compound  space group  case  functional  remark  CBM effective mass [mₑ]
C18H12P4  P-1  -  r²SCAN+D4+SOC  -  1.17
C10HgMn2O10  P-1  at 3 GPa  rVV10  -  2.26
CaMoO4  I41/a  at 16 GPa  HSE06  -  3.08
Pb2Ca2Sb2Se  I4/mmm  -  GLLB-SC  -  0.40
chalcopyrite MgSiP2  I-42d  -1.5% uniaxial strain along [110]  PBEsol  -  0.34
CuInSnTe4  I-4  -  PBEsol  doubtful: the gap is so narrow that the bands may be inverted  0.50
BaSrRhH5  Imm2  -  PBEsol  -  0.67
Ca2Ta2O7  Fd-3m  +1% uniaxial strain along [110], other dimensions held  MVS  -  0.73
Te2SeSO8  Cm  -1.6% uniaxial strain along [100]  mBEEF  -  0.59
GaNbO4  C2/m  -  PBEsol  -  1.73
HfSi4C5  R3m  -  r2SCAN  -  0.49
CF4 phase II  -  at 6 GPa  rVV10  -  0.66
Rb2TeCl4Br2  I4/mmm  -  HSE06  -  0.56
IBr3  P-1  -  HSE06+D3  -  0.48
RbBeP  P63/mmc  -  PBEsol  -  0.33
S  C2/c  at 8 GPa  HSE06+D3  -  0.59
Te2O2SeS  Pm  +2% biaxial strain in the (001) plane  r2SCAN  -  0.28
ZnMn2TiO6  R3  +0.75% biaxial strain in the (0001) plane  r2SCAN  doubtful  2.28
K2MgCl2I2  I4/mmm  -  r2SCAN  -  0.44
NaCu2VS4  P-42m  -  HSE06  doubtful  2.85
YbBr2  P-3m1  -  LDA  -  0.28
HfSSe  P63mc  -  r2SCAN  -  0.60
Ge5Si2  R3m  at 4.5 GPa  PBEsol  doubtful: the gap is so narrow that the bands may be inverted  0.25
InPS2Se2  P1  -  TASK  -  1.16
C4H16B5NO11  P1  -0.75% biaxial strain in the (001) plane  r²SCAN+D3(BJ)  doubtful: the cell isn't fully relaxed  0.71
Mg2Ti2Ir2InAl  P-4m2  +0.5% biaxial strain in the (001) plane  LAK  doubtful  2.23
C16H12Te2  P21/c  -  rVV10  doubtful: the cell isn't fully relaxed  6.32
Sb4SSe3Te2  R3m  -3% biaxial strain in the (0001) plane  HSE06+D3  -  0.26
CsTaBr6  C2/m  -  vdW-DF-C09  doubtful: it relaxed to a cell whose proportions differ from the given one's by over 8%  1.00
SrMg2Sb2O8  P-3  -  PBEsol+D3(BJ)  -  0.46
C9H8BrNO2  P-1  -  rVV10  doubtful  4.03
SrGaAlSe4  P4/nbm  -  SG4  -  0.30